DFT results

An ordered monolayer of the thiol C8H18S (R-SH → RS* + H*, R = octyl, H* on a surface anion) on bare rutile TiO2(110) (Γ = 5.23 molecules nm⁻², 2/cell) was studied in rev-vdW-DF2 (remark: this kind of calculation missed its lab check; sensitive to the slab's thickness; not every molecule is bonded to the surface; protons moved, so the layer isn't quite the equation's product), where its monolayer thickness (from the uncoated surface's top atom to the molecules', not counting H) equals 11.0 Å.

Within rev-vdW-DF2, an ordered monolayer of the thiol C12H10S (R-SH → RS* + H*, R = biphenyl-4-yl, H* on a surface anion) on pristine m-WO₃(001) (Γ = 3.69 molecules nm⁻², 2/cell) (remark: this kind of calculation missed its lab check; protons moved, so the layer isn't quite the equation's product) is found to have a monolayer thickness (from the uncoated surface's top atom to the molecules', not counting H) of 7.8 Å.

An ordered monolayer of the thiol C12H10S (R-SH → RS* + H*, R = biphenyl-4-yl, H* on a surface anion) on bare α-Al2O3(0001) (5.11 molecules per nm², 2 per cell) was studied in rev-vdW-DF2 (remark: this kind of calculation missed its lab check), where its monolayer thickness (from the uncoated surface's top atom to the molecules', not counting H) equals 10.8 Å.

An ordered monolayer of the carboxylic acid C19H38O2 (R-COOH → RCOO* + ½ H2, R = octadecyl) on clean copper (100) surface (Γ = 4.51 molecules nm⁻², 2/cell) was studied in rev-vdW-DF2 (remark: this kind of calculation missed its lab check), where its monolayer thickness (from the uncoated surface's top atom to the molecules', not counting H) equals 21.3 Å.

An ordered monolayer of the carboxylic acid C7H6O2 (R-COOH → RCOO* + H*, R = phenyl, H* on a surface anion) on pristine m-HfO₂(1̄11) (Γ = 4.58 molecules nm⁻², 2/cell) was studied in rev-vdW-DF2 (remark: this kind of calculation missed its lab check), where its monolayer thickness (from the uncoated surface's top atom to the molecules', not counting H) equals 5.9 Å.

An ordered monolayer of the silanetriol C11H24O3Si (O-H* + R-Si(OH)3 → O-Si(OH)2R* + H2O, R = undec-10-enyl) on hydroxylated α-cristobalite SiO₂(101) with 4.9 OH/nm² as single silanols (Γ = 2.45 molecules nm⁻², 1/cell) was studied in rev-vdW-DF2 (remark: this kind of calculation missed its lab check; the silanes aren't cross-linked), where its monolayer thickness (from the uncoated surface's top atom to the molecules', not counting H) equals 8.3 Å.